rev-vdW-DF2 predicts that ZnAl2Se4 (zinc aluminum selenide) in R-3m (biaxially strained by +2% in the (0001) plane) has a hole eff. mass (directional harmonic avg.) of 0.717 m0, a ΔE vs. the undeformed cell of 6.590 meV/atom and a mean in-plane normal stress in the tension-positive convention of 2.225 GPa.

DFT-r2SCAN gives Ca4GaTaO8 (calcium gallium tantalum oxide) in Cmmm a volume per atom of 12.8 Å3/atom.

WC gives TiCo5Pt4 intermetallic in P4/mmm a magnetization M of 0.90 μB/atom.

PET-OMat-S (machine-learned potential) predicts that IrAgNi2Al4 intermetallic in I4mm has a volume per atom of 13.6 Å3/atom.